| crystal | system | functional | Bader charge of Sc (average) [e] | Bader charge of Hf (average) [e] | Bader charge of V (average) [e] | Bader charge of O (average) [e] |
|---|---|---|---|---|---|---|
| antipolar orthorhombic (Pbca) HfO2 with Sc on 9.38% of the cation sites and V on 9.38% of the cation sites | stress-free, one quasi-random Hf26Sc3V3O64 cell | r²SCAN+rVV10 | 2.13 | 2.73 | 2.35 | -1.32 |